Relaxed structures from a DFT study of interstitial B at the 90° Shockley partial in Ge (Fd-3m)

They can include metastable forms and reference structures, such as a clean host or a free molecule. Learned potentials proposed many of the starting structures, and made any amorphous part.

The defect in the dipole's cell (BGe576, charge +1), relaxed in r2SCAN:
577
Lattice="19.6782 -19.7375 0.0104 21.9969 19.7375 -0.0297 0 0 16.0607" pbc="T T T"
Ge 20.507 -16.854 0.026
Ge 22.788 -16.02 0.02
Ge 15.74 -13.554 0.022
Ge 22.693 -13.564 0.013
Ge 18.059 -12.731 0.02
Ge 24.971 -12.703 0.006
Ge 11.012 -10.293 0.025
Ge 18.023 -10.264 0.013
Ge 24.935 -10.265 -0.001
Ge 20.346 -9.448 0.007
Ge 20.374 -6.985 0.005
Ge 29.542 -6.264 -0.004
Ge 15.732 -6.156 0.003
Ge 22.699 -6.164 -0.003
Ge 8.612 -6.143 0.014
Ge 36.301 -3.763 0.01
Ge 8.528 -3.667 0.003
Ge 15.833 -3.687 0.001
Ge 22.807 -3.702 -0.005
Ge 31.823 -3.125 0.048
Ge 3.828 -2.877 0.029
Ge 18.206 -2.876 -0.003
Ge 32.136 -0.74 -0.002
Ge 18.526 -0.424 0.005
Ge 38.293 -0.425 0
Ge 1.136 0.418 0.049
Ge 35.965 0.4 -0.002
Ge 35.527 2.847 0.02
Ge 7.676 2.917 -0.002
Ge 21.156 2.872 -0.004
Ge 14.36 3.02 0.014
Ge 30.638 3.558 0.047
Ge 23.505 3.702 -0.006
Ge 37.835 3.718 0.008
Ge 16.661 3.768 -0.001
Ge 30.669 6.074 0.021
Ge 16.721 6.205 0.002
Ge 23.612 6.163 -0.004
Ge 33.011 6.937 0.006
Ge 19.025 7.011 -0.005
Ge 25.955 6.97 0
Ge 25.985 9.441 -0.001
Ge 19.045 9.459 0.001
Ge 14.45 10.269 0.019
Ge 21.349 10.284 -0.005
Ge 28.317 10.258 0.012
Ge 14.416 12.708 0.05
Ge 21.313 12.741 -0.002
Ge 28.29 12.738 0
Ge 16.703 13.53 0.002
Ge 23.618 13.565 -0.005
Ge 23.521 16.024 -0.002
Ge 18.882 16.848 0.002
Ge 3.5 -0.414 0.093
Ge 7.952 0.449 0.077
Ge 13.924 0.643 0.273
Ge 11.606 0.65 1.305
B 32.914 -0.27 1.742
Ge 11.045 3.002 1.841
Ge 12.198 -6.08 1.947
Ge 12.233 -3.576 1.877
Ge 28.979 -0.496 1.932
Ge 24.361 0.402 1.92
Ge 8.719 7.066 1.935
Ge 17.053 -16.842 2.039
Ge 19.348 -16.008 2.035
Ge 19.24 -13.551 2.025
Ge 26.126 -13.527 1.999
Ge 14.522 -12.78 2.032
Ge 21.542 -12.729 2.018
Ge 14.509 -10.286 2.017
Ge 21.504 -10.271 2.012
Ge 28.376 -10.249 1.977
Ge 16.847 -9.455 2.023
Ge 30.692 -9.494 1.996
Ge 9.841 -9.434 2.032
Ge 23.807 -9.44 2.01
Ge 30.677 -7.074 2.002
Ge 16.877 -6.977 2.022
Ge 23.832 -6.988 2.005
Ge 9.844 -6.924 2.017
Ge 19.222 -6.166 2.014
Ge 26.144 -6.175 1.995
Ge 5.033 -3.688 2.041
Ge 19.327 -3.699 2.015
Ge 26.239 -3.719 1.99
Ge 35.182 -2.957 2.033
Ge 21.677 -2.873 1.999
Ge 28.566 -2.94 2.023
Ge 7.354 -2.826 2.048
Ge 14.677 -2.814 1.986
Ge 34.9 -0.504 2.017
Ge 21.979 -0.42 1.979
Ge 17.491 0.426 2.031
Ge 39.374 0.431 2.012
Ge 4.268 2.887 2.021
Ge 17.72 2.883 2.009
Ge 24.669 2.857 1.984
Ge 27.069 3.635 1.982
Ge 34.221 3.552 2.036
Ge 20.041 3.709 2.003
Ge 6.512 3.768 1.983
Ge 13.274 3.899 1.994
Ge 27.136 6.12 1.992
Ge 34.182 6.07 2.014
Ge 20.146 6.167 2.002
Ge 13.299 6.303 2.005
Ge 29.498 6.915 2.036
Ge 15.607 7.04 2.007
Ge 22.466 6.996 2
Ge 29.512 9.424 2.014
Ge 15.607 9.469 2.017
Ge 22.499 9.458 2.003
Ge 17.899 10.286 2.006
Ge 24.821 10.28 2.002
Ge 17.861 12.732 2.011
Ge 24.795 12.747 2.005
Ge 20.149 13.562 2.005
Ge 27.115 13.58 2.007
Ge 20.046 16.013 2.005
Ge 22.327 16.85 2.002
Ge 22.02 19.313 2.014
Ge 32.946 -6.215 2.082
Ge 32.904 -3.764 2.147
Ge 15.177 -0.384 2.081
Ge 4.672 0.436 2.099
Ge 31.783 2.759 2.117
Ge 7.086 -0.355 2.203
Ge 31.249 0.339 2.702
Ge 11.741 -0.356 3.609
Ge 11.129 -2.764 3.912
Ge 27.735 0.349 3.885
Ge 9.89 3.853 3.862
Ge 9.874 6.276 3.919
Ge 20.517 -16.848 4.043
Ge 22.796 -16.009 4.038
Ge 15.748 -13.559 4.036
Ge 22.693 -13.559 4.027
Ge 18.065 -12.734 4.033
Ge 24.98 -12.73 4.017
Ge 11.011 -10.295 4.035
Ge 18.029 -10.271 4.026
Ge 24.937 -10.287 4.013
Ge 20.349 -9.453 4.02
Ge 27.229 -9.472 3.993
Ge 13.339 -9.422 4.016
Ge 20.377 -6.992 4.016
Ge 27.226 -7.046 4.004
Ge 13.352 -6.918 3.989
Ge 29.537 -6.319 4.01
Ge 22.697 -6.164 4.011
Ge 8.682 -6.054 4.035
Ge 15.714 -6.126 4.027
Ge 29.555 -3.917 4.026
Ge 36.324 -3.751 4.047
Ge 22.801 -3.707 4.001
Ge 15.788 -3.645 4.032
Ge 8.669 -3.532 4.028
Ge 3.798 -2.886 4.038
Ge 18.182 -2.86 4.022
Ge 25.126 -2.886 3.993
Ge 3.476 -0.422 4.046
Ge 25.394 -0.432 3.952
Ge 38.289 -0.42 4.021
Ge 1.148 0.426 4.03
Ge 20.872 0.419 4.016
Ge 35.948 0.411 4.015
Ge 28.19 2.791 4.021
Ge 14.295 2.909 3.977
Ge 21.167 2.874 4.004
Ge 35.535 2.858 4.032
Ge 7.624 3.016 4.017
Ge 16.607 3.714 4.011
Ge 23.518 3.699 3.989
Ge 37.845 3.716 4.014
Ge 16.698 6.168 4.011
Ge 23.623 6.167 3.999
Ge 33.008 6.935 4.024
Ge 19.007 6.988 4.007
Ge 25.969 6.978 3.994
Ge 12.162 7.071 4.01
Ge 19.035 9.44 4.008
Ge 12.153 9.49 4.014
Ge 26.003 9.459 4.002
Ge 14.459 10.265 4.023
Ge 21.339 10.272 4.01
Ge 28.341 10.294 4.011
Ge 14.436 12.694 4.048
Ge 21.304 12.73 4.012
Ge 28.338 12.792 4.007
Ge 16.713 13.539 4.022
Ge 23.607 13.555 4.01
Ge 23.501 16.013 4.009
Ge 18.903 16.853 4.018
Ge 18.5 -0.408 4.076
Ge 14.036 0.447 4.061
Ge 30.632 3.568 4.145
Ge 30.659 6.081 4.076
Ge 31.762 -2.978 4.211
Ge 8.049 0.628 4.306
Ge 31.173 -0.671 4.951
Ge 10.36 0.639 5.345
Ge 28.841 -0.663 5.799
Ge 10.924 2.981 5.87
Ge 19.233 -13.56 6.045
Ge 26.124 -13.513 6.039
Ge 14.563 -12.729 6.04
Ge 21.535 -12.739 6.038
Ge 14.531 -10.253 6.022
Ge 21.492 -10.284 6.032
Ge 28.384 -10.263 5.996
Ge 23.794 -9.462 6.02
Ge 30.684 -9.469 6.031
Ge 9.838 -9.439 6.042
Ge 16.864 -9.44 6.03
Ge 16.891 -6.972 6.023
Ge 23.806 -7.016 6.02
Ge 30.679 -7.049 6.038
Ge 9.843 -6.934 6.039
Ge 19.232 -6.163 6.022
Ge 26.11 -6.217 6.011
Ge 12.191 -6.087 6.013
Ge 26.155 -3.784 6.012
Ge 5.014 -3.71 6.034
Ge 19.34 -3.702 6.016
Ge 12.22 -3.584 5.987
Ge 28.452 -3.046 6.004
Ge 21.687 -2.871 6.009
Ge 35.174 -2.919 6.044
Ge 7.316 -2.822 6.025
Ge 34.929 -0.45 6.023
Ge 21.987 -0.42 6.009
Ge 24.323 0.423 5.972
Ge 39.417 0.427 6.018
Ge 4.273 2.899 6.036
Ge 17.707 2.876 6.02
Ge 24.638 2.875 6.005
Ge 13.235 3.741 5.994
Ge 20.039 3.701 6.01
Ge 27.013 3.68 5.997
Ge 6.523 3.791 6.046
Ge 13.269 6.186 6
Ge 20.143 6.163 6.013
Ge 27.114 6.152 6.009
Ge 34.24 6.16 6.031
Ge 8.733 7.043 5.954
Ge 15.573 6.996 6.017
Ge 22.468 6.985 6.009
Ge 29.466 6.965 6.044
Ge 15.591 9.438 6.027
Ge 22.498 9.447 6.013
Ge 29.499 9.455 6.026
Ge 17.893 10.255 6.015
Ge 24.821 10.265 6.012
Ge 17.866 12.699 6.016
Ge 24.788 12.733 6.013
Ge 20.149 13.554 6.02
Ge 27.106 13.562 6.014
Ge 20.06 16.01 6.023
Ge 22.341 16.851 6.022
Ge 22.079 19.322 6.027
Ge 17.039 -16.852 6.059
Ge 19.338 -16.019 6.053
Ge 32.976 -6.271 6.076
Ge 32.959 -3.851 6.13
Ge 14.632 -2.812 6.066
Ge 6.803 -0.384 6.136
Ge 4.498 0.431 6.081
Ge 17.323 0.432 6.087
Ge 32.013 2.814 6.145
Ge 34.334 3.688 6.054
Ge 14.896 -0.345 6.199
Ge 32.666 0.416 6.49
Ge 10.228 -0.39 7.624
Ge 27.851 0.358 7.84
Ge 10.85 -2.801 7.919
Ge 25.46 -0.432 7.943
Ge 9.891 3.838 7.911
Ge 22.699 -13.558 8.045
Ge 24.977 -12.695 8.038
Ge 18.021 -10.266 8.044
Ge 24.946 -10.253 8.031
Ge 13.346 -9.448 8.03
Ge 20.343 -9.449 8.038
Ge 27.248 -9.439 8.003
Ge 13.377 -6.96 8.004
Ge 20.368 -6.987 8.036
Ge 27.264 -6.999 8.016
Ge 15.731 -6.155 8.033
Ge 22.69 -6.166 8.028
Ge 29.572 -6.202 8.036
Ge 8.611 -6.141 8.044
Ge 29.606 -3.757 8.04
Ge 36.329 -3.797 8.021
Ge 8.527 -3.666 8.034
Ge 15.833 -3.686 8.03
Ge 22.787 -3.704 8.026
Ge 18.205 -2.875 8.025
Ge 25.114 -2.881 8.013
Ge 18.526 -0.422 8.03
Ge 38.347 -0.436 8.026
Ge 20.862 0.421 8.003
Ge 36.041 0.379 8.008
Ge 28.196 2.817 7.974
Ge 7.675 2.916 8.029
Ge 21.153 2.874 8.022
Ge 14.361 3.019 8.042
Ge 23.501 3.703 8.016
Ge 37.838 3.713 8.046
Ge 16.663 3.767 8.025
Ge 30.647 6.101 8.037
Ge 16.722 6.204 8.025
Ge 23.61 6.164 8.022
Ge 9.866 6.259 7.962
Ge 32.999 6.944 8.03
Ge 12.166 7.03 8.003
Ge 19.027 7.01 8.023
Ge 25.952 6.972 8.022
Ge 12.16 9.449 8.007
Ge 25.982 9.443 8.025
Ge 19.046 9.459 8.027
Ge 14.459 10.245 8.041
Ge 21.351 10.28 8.024
Ge 28.313 10.264 8.036
Ge 21.315 12.737 8.027
Ge 28.288 12.741 8.028
Ge 16.72 13.507 8.019
Ge 23.62 13.561 8.026
Ge 23.523 16.021 8.029
Ge 18.9 16.834 8.029
Ge 20.516 -16.853 8.062
Ge 22.795 -16.015 8.053
Ge 15.741 -13.559 8.054
Ge 18.059 -12.733 8.052
Ge 11.008 -10.289 8.054
Ge 3.829 -2.88 8.062
Ge 3.509 -0.415 8.136
Ge 1.152 0.42 8.101
Ge 7.949 0.448 8.11
Ge 35.537 2.823 8.06
Ge 30.612 3.6 8.052
Ge 14.437 12.675 8.068
Ge 31.917 -2.986 8.158
Ge 13.929 0.641 8.302
Ge 32.505 -0.652 8.713
Ge 11.609 0.647 9.334
Ge 34.78 -0.637 9.827
Ge 12.234 -3.573 9.907
Ge 28.738 -0.454 9.933
Ge 11.047 2.999 9.87
Ge 26.125 -13.531 10.03
Ge 21.539 -12.732 10.049
Ge 14.501 -10.294 10.046
Ge 21.5 -10.275 10.042
Ge 28.374 -10.257 10.006
Ge 30.688 -9.509 10.022
Ge 23.803 -9.443 10.039
Ge 30.678 -7.093 10.022
Ge 23.824 -6.992 10.033
Ge 9.844 -6.921 10.047
Ge 19.215 -6.169 10.045
Ge 26.133 -6.176 10.021
Ge 12.198 -6.078 9.977
Ge 19.317 -3.701 10.046
Ge 26.217 -3.723 10.018
Ge 35.22 -3.028 10.047
Ge 21.663 -2.874 10.031
Ge 28.526 -2.92 10.043
Ge 14.68 -2.813 10.017
Ge 21.951 -0.418 10.016
Ge 24.314 0.412 9.962
Ge 17.722 2.886 10.04
Ge 24.65 2.863 10.015
Ge 34.171 3.53 10.042
Ge 20.044 3.709 10.035
Ge 27.043 3.652 10.007
Ge 6.513 3.766 10.015
Ge 13.276 3.895 10.024
Ge 27.126 6.133 10.022
Ge 34.16 6.056 10.033
Ge 20.146 6.168 10.034
Ge 13.302 6.298 10.034
Ge 15.612 7.029 10.036
Ge 22.468 6.994 10.032
Ge 8.717 7.06 9.964
Ge 29.505 9.438 10.042
Ge 15.615 9.454 10.043
Ge 22.499 9.456 10.036
Ge 17.904 10.28 10.038
Ge 24.822 10.276 10.034
Ge 17.865 12.723 10.041
Ge 24.794 12.743 10.038
Ge 20.152 13.554 10.037
Ge 27.115 13.576 10.04
Ge 20.051 16.004 10.036
Ge 22.33 16.845 10.037
Ge 17.054 -16.853 10.071
Ge 19.347 -16.013 10.068
Ge 19.237 -13.556 10.056
Ge 14.506 -12.792 10.057
Ge 16.84 -9.461 10.053
Ge 9.838 -9.429 10.06
Ge 16.871 -6.981 10.053
Ge 32.967 -6.307 10.108
Ge 32.962 -3.89 10.144
Ge 5.032 -3.692 10.075
Ge 7.354 -2.828 10.081
Ge 15.184 -0.382 10.113
Ge 4.676 0.434 10.139
Ge 17.5 0.428 10.064
Ge 39.364 0.42 10.055
Ge 31.699 2.773 10.118
Ge 4.269 2.885 10.055
Ge 29.484 6.938 10.057
Ge 22.016 19.307 10.06
Ge 7.088 -0.357 10.238
Ge 31.018 0.374 10.295
Ge 11.745 -0.356 11.639
Ge 11.131 -2.763 11.943
Ge 35.751 0.346 11.928
Ge 27.649 0.382 11.943
Ge 9.89 3.848 11.891
Ge 9.874 6.27 11.947
Ge 24.977 -12.733 12.047
Ge 24.934 -10.291 12.041
Ge 20.341 -9.461 12.049
Ge 27.226 -9.477 12.019
Ge 13.336 -9.423 12.044
Ge 27.221 -7.051 12.025
Ge 20.37 -6.999 12.045
Ge 13.35 -6.919 12.019
Ge 29.531 -6.328 12.02
Ge 22.688 -6.169 12.039
Ge 29.553 -3.925 12.017
Ge 22.787 -3.711 12.031
Ge 25.105 -2.886 12.017
Ge 25.337 -0.429 11.999
Ge 38.175 -0.444 12.014
Ge 35.488 2.825 12.027
Ge 14.297 2.909 12.009
Ge 21.167 2.874 12.041
Ge 7.625 3.013 12.048
Ge 16.609 3.715 12.045
Ge 23.517 3.699 12.031
Ge 37.814 3.686 12.033
Ge 16.699 6.169 12.047
Ge 23.623 6.167 12.036
Ge 32.998 6.934 12.046
Ge 19.008 6.989 12.042
Ge 25.969 6.978 12.033
Ge 12.162 7.061 12.038
Ge 19.033 9.442 12.046
Ge 12.152 9.477 12.04
Ge 26.003 9.458 12.038
Ge 21.338 10.271 12.045
Ge 28.342 10.291 12.048
Ge 21.302 12.728 12.047
Ge 28.339 12.789 12.042
Ge 23.606 13.551 12.044
Ge 23.5 16.009 12.044
Ge 18.899 16.844 12.046
Ge 20.516 -16.852 12.075
Ge 22.794 -16.012 12.07
Ge 15.727 -13.582 12.059
Ge 22.69 -13.562 12.057
Ge 18.049 -12.75 12.06
Ge 11.007 -10.295 12.062
Ge 18.019 -10.283 12.054
Ge 8.682 -6.055 12.067
Ge 15.713 -6.127 12.059
Ge 36.33 -3.777 12.08
Ge 15.787 -3.645 12.065
Ge 8.67 -3.534 12.06
Ge 31.786 -3.037 12.13
Ge 3.797 -2.889 12.072
Ge 18.181 -2.86 12.057
Ge 3.471 -0.426 12.084
Ge 18.502 -0.407 12.116
Ge 1.139 0.423 12.071
Ge 14.04 0.447 12.092
Ge 20.876 0.419 12.065
Ge 28.151 2.814 12.051
Ge 30.583 3.61 12.134
Ge 30.639 6.105 12.094
Ge 14.467 10.227 12.058
Ge 14.451 12.644 12.079
Ge 16.715 13.518 12.06
Ge 8.055 0.626 12.338
Ge 31.174 -0.682 12.496
Ge 10.364 0.639 13.377
Ge 28.936 -0.659 13.721
Ge 10.926 2.981 13.901
Ge 14.529 -10.255 14.049
Ge 28.377 -10.272 14.021
Ge 23.792 -9.463 14.048
Ge 30.663 -7.069 14.05
Ge 23.807 -7.015 14.046
Ge 26.112 -6.213 14.031
Ge 12.192 -6.089 14.044
Ge 26.162 -3.775 14.024
Ge 12.22 -3.586 14.018
Ge 28.465 -3.035 13.988
Ge 21.689 -2.873 14.046
Ge 24.341 0.418 14.046
Ge 39.33 0.414 14.021
Ge 24.642 2.872 14.049
Ge 13.236 3.743 14.026
Ge 20.039 3.701 14.046
Ge 27.016 3.68 14.049
Ge 13.269 6.188 14.033
Ge 20.143 6.163 14.048
Ge 8.731 7.036 13.982
Ge 22.468 6.985 14.045
Ge 22.499 9.448 14.048
Ge 24.821 10.264 14.047
Ge 24.789 12.731 14.047
Ge 27.107 13.56 14.047
Ge 22.026 19.317 14.045
Ge 17.02 -16.858 14.078
Ge 19.324 -16.027 14.078
Ge 19.224 -13.567 14.072
Ge 26.122 -13.517 14.068
Ge 14.56 -12.732 14.066
Ge 21.529 -12.744 14.066
Ge 21.489 -10.287 14.06
Ge 30.679 -9.484 14.053
Ge 9.839 -9.444 14.075
Ge 16.862 -9.443 14.059
Ge 16.89 -6.974 14.054
Ge 9.844 -6.937 14.07
Ge 32.965 -6.308 14.083
Ge 19.232 -6.165 14.053
Ge 32.935 -3.894 14.084
Ge 5.015 -3.712 14.067
Ge 19.341 -3.703 14.05
Ge 35.147 -2.947 14.068
Ge 7.317 -2.823 14.056
Ge 14.632 -2.812 14.098
Ge 34.86 -0.482 14.074
Ge 21.998 -0.422 14.063
Ge 4.503 0.431 14.109
Ge 17.321 0.432 14.124
Ge 32.544 0.476 14.055
Ge 4.272 2.897 14.066
Ge 17.707 2.876 14.056
Ge 31.977 2.891 14.108
Ge 34.327 3.691 14.062
Ge 6.522 3.788 14.075
Ge 27.116 6.151 14.052
Ge 34.235 6.162 14.053
Ge 15.573 6.995 14.056
Ge 29.472 6.953 14.088
Ge 15.59 9.436 14.073
Ge 29.502 9.446 14.066
Ge 17.89 10.258 14.056
Ge 17.859 12.705 14.063
Ge 20.143 13.558 14.055
Ge 20.05 16.015 14.059
Ge 22.333 16.851 14.054
Ge 6.806 -0.385 14.166
Ge 14.895 -0.345 14.233
Ge 10.23 -0.39 15.654
Ge 10.851 -2.802 15.95
Ge 28.027 0.321 15.873
Ge 9.892 3.841 15.942
Ge 27.235 -9.46 16.031
Ge 13.378 -6.962 16.035
Ge 27.235 -7.028 16.041
Ge 29.515 -3.84 16.037
Ge 25.142 -2.88 16.04
Ge 25.566 -0.442 15.983
Ge 20.862 0.42 16.044
Ge 28.227 2.795 16.01
Ge 9.866 6.263 15.993
Ge 12.165 7.036 16.035
Ge 12.156 9.457 16.04
Ge 13.348 -9.45 16.061
